Crystal & System & Method & Remark & Result \\
\hline
zircon (ZrSiO$_4$) & (P$_{\mathrm{Si}}$ + V$_{\mathrm{Zr}}$) complex, charge -3, atom: O with 1 Si at 1.59 Å and 1 Zr at 2.06 Å, 2.2 Å from the defect & PBEsol ΔSCF on r2SCAN geometries & such values missed their lab check & O 1s core-level shift relative to the perfect crystal -1.95 eV \\
hydroxylated β-Ga$_2$O$_3$(010) surface (5.8 terminal OH nm⁻², 5.8 bridging OH nm⁻²) & reaction OH* + phenol → OPh* + H2O (surface group's replacement), 1.37 nm² supercell & r2SCAN+rVV10 & - & Bader atomic charge Q(Ga) of the reacting atom in the transition-state structure 2.04 e; Bader atomic charge Q(H) of the reacting atom in the transition-state structure 0.64 e \\